Calculated properties

When an O atom (bonded to 2 Ga and 1 Zn; 2.82 Å from the defect) (the lower in coupling of 2 such) at an O vacancy holding one H (charge -1; as H on metal; the missing O was bonded to 2 Ga and 1 Zn; nearest metals Ga at 1.6 Å, Zn at 1.6 Å, Ga at 1.9 Å, Zn at 3.6 Å and Ga at 3.8 Å) in amorphous InGaZnO4 (a-InGaZnO4) is calculated with HSE06 on r2SCAN geometries (remark: such values missed their lab check; a learned potential made the glass; metals trap two of the electrons, and in HSE06 such forms are almost never as stable as charge +1; includes a lasting rearrangement of the glass; the sign means little, as η is near 1), the quadrupole coupling C_Q of ¹⁷O is -3.55 MHz.